Computed values

NH2/NH-terminated amorphous Si3N4 (4.3 NH2/nm², 4.3 NH/nm²), reaction [CHO2]* + MoO2Cl2 → Cl* + [CHO2]MoO2Cl at a full inhibitor layer of HCOOH (bound by HCOOH + NH2* → CHO2* + NH3; 4.3 per nm²), 1.16 nm² cell by rev-vdW-DF2//r2SCAN+rVV10 (remark: not checked against measurements; from a constrained structure, not a true saddle; its edge-sharing tetrahedra may be unusually reactive; one patch of a glass that a learned potential made; the slab has a lower form) => E_TS relative to the separated reactants -0.29 eV, energy barrier with respect to the adsorbed state 0.45 eV
adsorbed MoOI2 on Mo(321) by rev-vdW-DF2 (remark: a bond is so stretched that an adsorbate may be little more than its pieces; some starts fell apart, so it may be short-lived) => ΔZPVE on adsorption 0.01 eV, adsorbate net charge from Bader charge analysis -1.52 e, ΔΦ_ads at an area of 1.11 nm² per adsorbate -0.10 eV, ω_max of the adsorbate (harmonic) 495 1/cm
one Fe atom on a perfect, vacancy-free 1T-PtS2 ML sheet (freestanding) by r2SCAN+rVV10 (remark: not checked against measurements; a trap on the path costs more to leave; assumes that the spin changes freely) => ΔE‡ for passage through the sheet, relative to the landing site 0.92 eV
gaseous Rh(C5Me5)(CO)⁻, doublet, anion of: carbonyl(pentamethylcyclopentadienyl)rhodium by ωB97X-D3(BJ) => smallest rhodium–carbon internuclear separation (central atom to ligand) 1.804 Å, longest Rh–C distance from the central atom to a ligand 2.336 Å, C-Rh-C5Me5 angle 151 degrees
adsorbate-free monoclinic HfO2(001) surface, ordered monolayer of the thiol C12H26S (R-SH → RS* + H*, R = dodecyl, H* on a surface anion), 3.79 molecules per nm², 1 per cell by r2SCAN+rVV10 on rev-vdW-DF2 geometries (remark: this kind of calculation missed its lab check; such changes were mostly too negative) => work function shift ΔΦ on coating (vacuum-level step, excluding band bending) -1.19 eV
a shorted capacitor of wurtzite Al0.67Sc0.33N (0001) between Al(111) electrodes, 8 cation planes thick, ordered alloy with zigzag chains of the rarer cation, fcc Al strained to fit the film, abrupt single-domain model, with 1/3 O added for each outermost cation at its top interface, at the top electrode by r2SCAN+rVV10 (remark: this method missed its lab check; an electrode reconstructed; includes any change in the interface's bonding) => switching-induced shift of the electron injection barrier (P away from minus toward the electrode) 1.14 eV, n-type Schottky barrier shift for P away from the electrode relative to P toward it, rescaled to a thick ferroelectric layer 1.19 eV, effective screening length λ_eff 0.050 Å
fluorinated (110) surface of rutile SnO2 bearing 9.3 F atoms per nm², reaction Sn* + 4 F* + Sn(acac)2(g) → Sn vacancy + SnF3(acac)(g) + SnF(acac)(g) at a top Sn atom (originally bonded to 5 O and 1 F), 1.29 nm² cell by rev-vdW-DF2//r2SCAN+rVV10 (remark: r2SCAN+rVV10 missed its lab check on which materials etch; sensitive to the slab's thickness) => energy of the overall reaction per atom removed 4.06 eV
OSiO* → SiO* + O* on Rh(111) by harmonic transition-state theory on optB88-vdW//rev-vdW-DF2 (remark: the same calculation in rev-vdW-DF2 missed its lab check on barriers) => log10(k_f/s⁻¹) at 200 °C 6.4, log10(k_f/s⁻¹) at 300 °C 7.6, log10(k_f/s⁻¹) at 400 °C 8.4, log₁₀(k_−1/s⁻¹), reverse step, per site with θ = 1 for each reacting adsorbate, T = 300 °C 6.8